First-principles data

Cs2IrFCl5 (I4mm), (100) surface, 7.1 Å film by DFT-HSE06 => E_vac − E_VBM 6.98 eV
SnTaTi, (001) slab, approx. thickness 7 Å, Pb instead of the outermost Sn by DFT-HSE06 => N(E) within ~0.2 eV of EF 0.507 states/eV per atom
Zr2BiAs (P63/mmc), Pb substituting for Bi, 1 in 8 by DFT-PBEsol => energy of substitution 0.73 eV
hexagonal LaMg6Ca (P-6m2), neutral Mg_La center, supercell size: 48 atoms by DFT (LDA) => N(E) within ~0.4 eV of EF 0.668 states/eV per atom
rhombohedral Al2Ti5CN2 (R-3m), Bi_Ti center (next to 6 N), on 1 of 20 sublattice sites by DFT-r2SCAN => N(E) within ~0.4 eV of EF 0.442 states/eV per atom
Ca3RhIn3Ge2, (10-10) film, about 13 Å thick (on the ordered crystal's own axes), with Y for the outermost Ca by DFT-PBEsol => N(E) within ~0.2 eV of EF 0.607 states/eV per atom
monoclinic CrSeI (P21/m) by rVV10 => E_form -0.59 eV/atom
rhombohedral ordered Ta1.5Nb1.5Pd (R32) by mBEEF => theoretical electronic band gap 0.00 eV
rhombohedral PdPtSi4 (R-3m), (11-20)-oriented surface, film thickness 8.2 Å by DFT-r2SCAN => ⟨dNN⟩ 2.461 Å, slab thickness between the outermost nuclei 6.202 Å, min. internuclear distance 2.395 Å
trigonal AlGa7N5As3 (P3m1), In_Ga center (next to 1 N), on 1 of 14 sublattice sites by SOGGA (remark: doubtful: it includes the strain energy of another functional's geometry) => energy of substitution 1.80 eV
rhombohedral PtCo3Rh (R3m), (11-20)-oriented surface, film thickness 7.8 Å by r2SCAN+rVV10 => theoretical electronic band gap 0.00 eV
orthorhombic Pb6Te3SeS2 (Pmmm) by DFT-PBEsol (remark: doubtful: the cell and its end members may not have kept one structure) => ΔE_mix vs. Pmmm Pb2TeSe and Pmmm Pb2TeS 7.337 meV per atom